DFT results

With r2SCAN meta-GGA, we obtain for LaPtO3 (Pbcm) (at 600 K) a cutoff frequency for 50% of the phonon heat transport in 100 nm grains of 63 cm-1 and a cutoff frequency for 90% of the phonon heat transport in 100 nm grains of 303 cm-1.

With r2SCAN+SOC, we obtain for electrons in galena (PbS) (No. 225) (remark: The undoped crystal's own electrons and holes change the coefficient by 10 μV/K or more up to 10¹⁸ per cm³ at 300 K, up to 10¹⁹ at 600 K and up to 10¹⁹ at 900 K, and the second set's often at heavier doping and lower temperature too. Those values hang on the gap, and on giving electrons and holes the same relaxation time. r2SCAN usually makes a gap too narrow. HSE06 gives these bands a gap of 0.29 eV) a max. power factor/τ (T = 300 K) of 5.1 ×10¹⁰ W/(m K² s), a max. power factor/τ (T = 600 K) of 21 ×10¹⁰ W/(m K² s) and a max. power factor/τ (T = 900 K) of 46 ×10¹⁰ W/(m K² s).

With PBEsol+SOC, we obtain for MnP-type PtGe (No. 62) a temperature coefficient of resistivity at 300 K of 0.35 % per K, a 77 K resistivity of 5.4 μΩ-cm, a lowest 8 nm nanowire resistivity among the three axes at 300 K of 42 μΩ-cm, an electronic mean free path λ at T = 300 K weighted by contribution to the current of 7.9 nm, a Drude scattering time τ at 300 K of 11 fs and an electronic contribution to the thermal conductivity at 300 K (Wiedemann–Franz law) of 28 W/m-K.

Calculations on tolovkite (IrSbS) (P213) with r2SCAN meta-GGA yield a powder SHG coefficient of 13.4 pm/V, a largest nonlinear optical coefficient d with fundamental and second harmonic polarised in the same direction of 18.4 pm/V, a n of 3.813 and a Miller's delta of 0.005 pm/V.

Calculations on ordered GaSb0.5As0.5 (No. 122) with r2SCAN meta-GGA yield a Fröhlich effective mass for holes of 0.33 mₑ and an electron effective mass in the Fröhlich model of 0.040 mₑ.

With PBEsol+SOC, we obtain for YTiPt6 (No. 123) a highest phonon energy ħω_max of 30 meV.

Calculations on electrons in La2Hf2O7 (No. 36) with r2SCAN+SOC yield a max. power factor/τ (T = 300 K) of 7.2 ×10¹⁰ W/(m K² s), a max. power factor/τ (T = 600 K) of 11 ×10¹⁰ W/(m K² s) and a max. power factor/τ (T = 900 K) of 14 ×10¹⁰ W/(m K² s).

With r2SCAN+SOC, we obtain for electrons in ordered MgHf0.5Ti0.5N2 (No. 10) (remark: The undoped crystal's own electrons and holes change the coefficient by 10 μV/K or more up to 10¹⁸ per cm³ at 900 K, and the second set's often at heavier doping and lower temperature too. Those values hang on the gap, and on giving electrons and holes the same relaxation time. r2SCAN usually makes a gap too narrow. HSE06 gives these bands a gap of 1.54 eV) a Seebeck coefficient S at T = 900 K and doping concentration 1e+18 cm⁻³ of -479 μV/K, a Seebeck coefficient S at T = 900 K and doping concentration 1e+19 cm⁻³ of -461 μV/K, a Seebeck coefficient S at T = 900 K and doping concentration 1e+20 cm⁻³ of -273 μV/K and a Seebeck coefficient S at T = 900 K and doping concentration 1e+21 cm⁻³ of -116 μV/K.